First-principles data

Crystal & Symmetry & Case & Method & net spin moment [μ_B/atom] & experimental value \\
\hline
TaMn$_{3}$B$_{4}$O$_{12}$ & R32 & - & DFT (r2SCAN) & 0.7 & - \\
hcp cobalt metal & P6$_{3}$/mmc & +1.6% biaxial strain in the (0001) plane & WC & 1.6 & unstrained Co (P63/mmc): saturation moment per atom 1.7 μB (bulk) \\